First-principles data

F3N [P63mc, no. 186] / a learned potential, harmonic, on a structure that the potential relaxed and DFT didn't / lowest Γ-point optical phonon frequency from a machine-learned potential (negative if imaginary) 6 cm-1 / highest zone-centre mode wavenumber from an ML force field neglecting LO/TO splitting 1053 cm-1 / lowest phonon frequency at cell-doubling wavevectors from a machine-learning potential (negative if imaginary) 20 cm-1 / most negative phonon frequency (MLIP, 0 if no imaginary modes) 0 cm-1 / highest phonon frequency from a machine-learned interatomic potential 1054 cm-1 / mean phonon frequency ⟨ω⟩ (MLIP) 405 cm-1
Mg3S4V [P4/mmm, no. 123] / r²SCAN+rVV10 / bulk modulus K 86 GPa
CN3Zr4 [P-3m1, no. 164], (10-10) slab / r2SCAN meta-GGA / vacuum work function 3.05 eV
fcc CrH, no spin / r2SCAN meta-GGA / volume per atom 6.6 Å³ per atom
CuOPbSe [P4/nmm, no. 129] / r2SCAN meta-GGA / calculated bandgap energy 0.00 eV
GeMg3Pd4Sb3Y [P-43m, no. 215] / r²SCAN+rVV10 / volume per atom 20.8 Å³ per atom
AgBiO6Ti2 [Pmc21, no. 26] / optB86b-vdW / net magnetization 0.00 Bohr magnetons per atom
Ca3O4V [Pm-3m, no. 221] / r²SCAN+U / volume per atom 12.8 Å³ per atom
Zr2Co [I4/mcm] / r2SCAN meta-GGA / net magnetization 0.00 Bohr magnetons per atom
AlCuSeTe [I212121, no. 24] / r²SCAN+rVV10 / calculated bandgap energy 1.20 eV
HfN2O3Si2 [Cm, no. 8] / r2SCAN meta-GGA / density 5.10 g cm⁻³ / decomposition energy ΔEd (compound minus competing phases) 147 meV atom⁻¹ / cohesive energy per atom 6.65 eV/atom
Co2Cu2Hf3Sb4 [P-4m2, no. 115] / r2SCAN meta-GGA / rigidity modulus 67 GPa / Young's modulus E 169 GPa
AlB2CoO6 [P21/c, no. 14], temperature: 300, grain: 20 / Boltzmann equation in r²SCAN / lattice thermal conductivity (κxx + κyy + κzz)/3 at 300 K (r2SCAN, BTE) 42.07 W m-1 K-1 / minimum principal component of κph(300 K) from the BTE at the r²SCAN level 36.68 W m-1 K-1 / ratio of maximum to minimum directional lattice thermal conductivity at 300 K from the Boltzmann transport equation with the r2SCAN functional 1.23 / mean ratio of phonon line width to phonon frequency at 300 K (DFT-BTE, r2SCAN) 0.48 % / relative coherence contribution to the lattice thermal conductivity at 300 K (BTE, r2SCAN) 1.12 % / average lattice thermal conductivity at 300 K for a grain size of 20 nm (r2SCAN) 12.0 W m-1 K-1
MoN3V2 [P-62m, no. 189] / r2SCAN meta-GGA / rigidity modulus 258 GPa / Young's modulus E 625 GPa
stibiocolumbite (NbO4Sb), start: r²SCAN, carriers: holes / G0W0@r²SCAN, with spin-orbit coupling where it matters, at 300 K / hole DOS effective mass (G0W0) 5.01 mₑ
Nd3Ni2O9Ta [P21/c, no. 14] / r²SCAN+U (remark: 4f moments left out) / energy of the lowest non-ferromagnetic order relative to the ferromagnetic state -43 meV per magnetic atom
Co2Ni3As2 [Ibam] / r2SCAN meta-GGA / ΔEf -0.10 eV/atom
siliceous ferrierite (SiO2) [Immm] / r2SCAN meta-GGA / net magnetization 0.00 Bohr magnetons per atom
Ga2SiTe [I-42d] / HSE06+D3 / net magnetization 0.00 Bohr magnetons per atom
HfOS [R3m, no. 160] / HSE06 hybrid DFT / calculated bandgap energy 2.95 eV
Mg2Ge3O8 [C2/m] / r²SCAN, harmonic / r2SCAN frequency of the lowest optical mode at Γ (negative values denote imaginary frequencies) 176 cm-1 / highest Γ-point phonon frequency without LO-TO splitting (r2SCAN) 770 cm-1 / softest cell-doubling zone-boundary phonon in r2SCAN (imaginary frequencies given as negative) 35 cm-1 / most negative vibrational frequency with the r2SCAN meta-GGA (0 if all frequencies are real) 0 cm-1 / upper limit of the r2SCAN phonon spectrum 794 cm-1 / mean phonon wavenumber at the r²SCAN level 427 cm-1
KHI2 [C2/m] / r²SCANh / electronic part of the relative permittivity (εel) 2.94 / lowest zone-centre optical mode frequency 36 cm-1 / highest optical phonon frequency for q → 0 including the nonanalytic term 1236 cm-1
O3W [C2, no. 5] / r2SCAN meta-GGA / density 6.76 g cm⁻³ / decomposition energy ΔEd (compound minus competing phases) 11 meV atom⁻¹ / cohesive energy per atom 6.43 eV/atom [lab value: O3W (P21/c): density 7.16 g/cm³ (specific gravity), cohesive energy 2439.8 kJ/mol, or 6.3217 eV per atom (standard enthalpy of atomisation at 298 K)]
AgAs2Rh3Se6 [R-3, no. 148] / a learned potential, on a structure that the potential relaxed and DFT didn't / volume after relaxation with a machine-learning interatomic potential instead of DFT 18.45 Å³ per atom / MLFF formation energy E_form of the MLFF-optimised structure without DFT re-optimisation -0.449 eV/atom / MLP-predicted formation energy with respect to competing phases for a structure relaxed by the MLP only, without DFT 68 meV atom⁻¹
B2Ru5Ti3 [P4/mbm, no. 127] / r2SCAN meta-GGA / bulk modulus K 259 GPa
B4MgTi [P6/mmm, no. 191], (0001) slab / r2SCAN meta-GGA / surface energy 1.64 J/m²
BiGd3O3 [C2/m, no. 12] / r2SCAN meta-GGA / net magnetization 0.00 Bohr magnetons per atom
Cs8Ga27Sb19 [R3, no. 146], (11-23) slab / r²SCAN+rVV10 (remark: may be polar) / surface energy 0.65 J/m²
PoS2 [P-3m1, no. 164] / HSE06 hybrid DFT / calculated bandgap energy 1.04 eV
Au2CaNa2 [P42/mnm, no. 136] / r2SCAN meta-GGA / electrical resistivity at 300 K 29.0 micro-ohm cm
Mg2PdAgGeSb [R3m] / r²SCAN+rVV10 / lowest principal plasma energy 5.99 eV / middle principal plasma frequency normalised by the highest 1 / solar absorptance αs (flat surface) 36 % / light transmittance τv of a layer of thickness 10 nm under daylight illumination 75 % / −Re(ε)/Im(ε) at a wavelength of 633 nm 1.19 / optical reflectivity at a wavelength of 633 nm 58 %
UCdPN [P4/nmm] / r2SCAN meta-GGA (remark: the magnetic order is undecided) / net magnetization 0.50 Bohr magnetons per atom